Ba2NiWO6 (barium nickel tungsten oxide) (space group Fm-3m, cubic) | HSE06 hybrid DFT | E_f -2.51 eV per atom
Tb-Ag-Ga compound Tb3Ag3Ga8 (space group Immm, orthorhombic) | r2SCAN meta-GGA | E_f -0.52 eV per atom
Hg2GeSe4 (space group I-4, tetragonal) | r²SCAN+rVV10 | E_f -0.28 eV per atom
BaPd2O4 (space group I41/a) | r2SCAN meta-GGA | E_f -1.28 eV per atom